compound & space group & system & theory & remark & ionization potential (IP) [eV] \\
\hline
WMoSeSTe2 & - & sheet & HSE06@PBE & doubtful & 5.78 \\
ordered In$_{0.5}$Ga$_{0.25}$Al$_{0.25}$N(11$\bar{2}$0) surface & #156 & 5.1 Å film & GGA-PBE & - & 5.20 \\
ordered Ga$_{0.8}$Al$_{0.2}$P$_{0.2}$As$_{0.8}$(100) surface & #119 & 8.0 Å film & GGA-PBEsol & - & 5.10 \\
B3 aluminium phosphide(110) surface & - & 3.9 Å film & HSE06@PBE & - & 6.54 \\